formula & space group & case & functional & remark & surface energy γ [J/m²] \\
\hline
(010) Ga6PAs5 surface & Cm & t_film = 6.0 Å & DFT (r2SCAN) & - & 0.8 \\
(10-10) SnAs surface & P63/mmc & t_film = 6.9 Å & DFT (PBEsol) & - & 0.5 \\
AgCu9 & C2/m & (100) surface, 16.2 Å film & hybrid DFT (HSE06) & doubtful: it includes the strain energy of another functional's geometry & 1.5 \\
HfIrIn & P-62m & (10-10) surface, 15.5 Å film & hybrid DFT (HSE06) & doubtful: it includes the strain energy of another functional's geometry & 2.0 \\